Computed values

1. single gas-phase pair of neutral Fe and Co atoms, lowest electronic state found, head-on collision, by centre-of-mass energy: scalar-relativistic ωB97M-V (remark: not checked against measurements) distance of closest approach at 1000 eV 0.518 Å, distance of closest approach at 3000 eV 0.3648 Å
2. an isolated pair of neutral P and I atoms, lowest electronic state found, head-on collision, by centre-of-mass energy: scalar-relativistic LDA (remark: not checked against measurements) distance of closest approach at 1 eV 1.825 Å, distance of closest approach at 3 eV 1.753 Å, distance of closest approach at 10 eV 1.602 Å, distance of closest approach at 30 eV 1.388 Å, distance of closest approach at 100 eV 1.090 Å, distance of closest approach at 300 eV 0.817 Å
3. single gas-phase pair of neutral H and Cr atoms, lowest electronic state found, head-on collision, by centre-of-mass energy: scalar-relativistic r2SCAN (remark: not checked against measurements) distance of closest approach at 1 eV 1.115 Å, distance of closest approach at 3 eV 1.023 Å, distance of closest approach at 10 eV 0.845 Å, distance of closest approach at 30 eV 0.639 Å, distance of closest approach at 100 eV 0.4344 Å, distance of closest approach at 300 eV 0.2819 Å
4. single gas-phase pair of neutral Cr and Hg atoms, lowest electronic state found, head-on collision, by centre-of-mass energy: scalar-relativistic PBE0 (remark: not checked against measurements) distance of closest approach at 1 eV 2.216 Å, distance of closest approach at 3 eV 2.003 Å, distance of closest approach at 10 eV 1.722 Å, distance of closest approach at 30 eV 1.439 Å, distance of closest approach at 100 eV 1.128 Å, distance of closest approach at 300 eV 0.878 Å
5. an isolated pair of neutral S and Zr atoms, lowest electronic state found, head-on collision, by centre-of-mass energy: scalar-relativistic PBE0 (remark: not checked against measurements) distance of closest approach at 1000 eV 0.532 Å, distance of closest approach at 3000 eV 0.3603 Å
6. an isolated pair of neutral Cr and Ir atoms, lowest electronic state found, head-on collision, by centre-of-mass energy: scalar-relativistic MP2 (remark: not checked against measurements; lacks spin-orbit coupling, which matters here) distance of closest approach at 100 eV 1.052 Å
7. an isolated pair of neutral Ga and Lu atoms, lowest electronic state found, head-on collision, by centre-of-mass energy: scalar-relativistic PBE0 (remark: not checked against measurements) distance of closest approach at 1000 eV 0.655 Å, distance of closest approach at 3000 eV 0.4789 Å
8. an isolated pair of neutral Co and In atoms, lowest electronic state found, head-on collision, by centre-of-mass energy: scalar-relativistic MP2 (remark: not checked against measurements; less sure, as one determinant describes the pair poorly; far from CCSD(T), as second order isn't enough) distance of closest approach at 1 eV 1.727 Å, distance of closest approach at 3 eV 1.681 Å
9. an isolated pair of neutral Al and Sn atoms, lowest electronic state found, head-on collision, by centre-of-mass energy: scalar-relativistic Hartree-Fock (remark: not checked against measurements; the basis may hold a barely bound electron too tightly) distance of closest approach at 3000 eV 0.3629 Å
10. single gas-phase pair of neutral Be and Sb atoms, lowest electronic state found, head-on collision, by centre-of-mass energy: scalar-relativistic Hartree-Fock (remark: not checked against measurements) distance of closest approach at 1 eV 1.909 Å, distance of closest approach at 3 eV 1.737 Å, distance of closest approach at 10 eV 1.440 Å, distance of closest approach at 30 eV 1.120 Å, distance of closest approach at 100 eV 0.815 Å, distance of closest approach at 300 eV 0.589 Å
11. an isolated pair of neutral K and Cr atoms, lowest electronic state found, head-on collision, by centre-of-mass energy: scalar-relativistic LDA (remark: not checked against measurements) distance of closest approach at 1000 eV 0.4821 Å, distance of closest approach at 3000 eV 0.3225 Å
12. single gas-phase pair of neutral Ru and Sn atoms, lowest electronic state found, head-on collision, by centre-of-mass energy: scalar-relativistic MP2 (remark: not checked against measurements; far from CCSD(T), as second order isn't enough) distance of closest approach at 1 eV 1.852 Å, distance of closest approach at 3 eV 1.806 Å, distance of closest approach at 10 eV 1.663 Å
13. an isolated pair of neutral Sc and Sb atoms, lowest electronic state found, head-on collision, by centre-of-mass energy: scalar-relativistic Hartree-Fock (remark: not checked against measurements) distance of closest approach at 1000 eV 0.609 Å, distance of closest approach at 3000 eV 0.4183 Å
14. single gas-phase pair of neutral Cu and Rh atoms, lowest electronic state found, head-on collision, by centre-of-mass energy: scalar-relativistic ωB97M-V (remark: not checked against measurements) distance of closest approach at 1 eV 1.805 Å, distance of closest approach at 3 eV 1.702 Å, distance of closest approach at 10 eV 1.512 Å, distance of closest approach at 30 eV 1.297 Å, distance of closest approach at 100 eV 1.049 Å, distance of closest approach at 300 eV 0.822 Å
15. single gas-phase pair of neutral As and Lu atoms, lowest electronic state found, head-on collision, by centre-of-mass energy: scalar-relativistic LDA (remark: not checked against measurements) distance of closest approach at 1000 eV 0.664 Å, distance of closest approach at 3000 eV 0.4874 Å
16. single gas-phase pair of neutral Ca and Kr atoms, lowest electronic state found, head-on collision, by centre-of-mass energy: scalar-relativistic CCSD(T) (remark: not checked against measurements; less sure, as one determinant describes the pair poorly) distance of closest approach at 100 eV 1.093 Å